[Stillinger-Weber (force field)] HgZn2SeTe2 (P3m1) (remark: without LO-TO splitting): highest zone-center phonon = 304 cm⁻¹
[PBEsol] RuRhGa2 (P4/mmm): density of states within about 0.2 eV of the Fermi level = 0.366 states/eV per atom, mean Fermi velocity = 5.926 10⁵ m/s, shear modulus (Hill average) = 100.8 GPa, Young's modulus (Hill average) = 262.5 GPa, elastic constant C11 = 355.3 GPa, elastic constant C12 = 149.6 GPa
[r²SCAN+rVV10] Pb3Sn3Se4S2 (P1): hole mass (harmonic mean over directions) = 0.374 m_e, highest zone-centre vibration of the computed cell = 212.3 cm⁻¹, energy of mixing from PbSnSe2 and PbSnS2 in the R3m structure = 3.521 meV/atom
[PET-OMAD-S (machine-learned potential)] Mg6IrAg2 (P-3m1) (remark: without LO-TO splitting): highest zone-center phonon = 296 cm⁻¹
[PBEsol] Mg2LiInSe4 (Cm): calculated band gap = 1.27 eV
[PBEsol] CaMnF6 (R-3), -4.5% uniaxial strain along [0001]: largest spin moment on one atom = 2.476 μB, energy relative to the unstrained cell = 2.594 meV/atom, uniaxial stress, positive in tension = -1.105 GPa
[r2SCAN] ordered In0.25Al0.75P (P-4m2), at 2 GPa: change in volume = -2.217 %
[PBEsol] Zr3TiAu4Al4 (C2/m): Poisson's ratio (Hill average) = 0.324, longitudinal speed of sound in a polycrystal = 4.611 km/s, transverse speed of sound in a polycrystal = 2.351 km/s, elastic Debye temperature = 302.4 K
[PBEsol] RaHfO3 (Pm-3m) (remark: doubtful: two programs disagree under PBEsol): static dielectric constant = 38.5
[SCAN+rVV10] CaPtTe (I41md): density of states within about 0.2 eV of the Fermi level = 0.283 states/eV per atom
[HISS] YCo2SiAs (I4mm), on the lattice of YCo2SiP: density of states within about 0.2 eV of the Fermi level = 0.258 states/eV per atom, spin polarisation near the Fermi level = 4.30 %, largest spin moment on one atom = 0.925 μB
[HLE16] Na3HF2 (Immm), -1.6% uniaxial strain along [001]: calculated band gap = 6.56 eV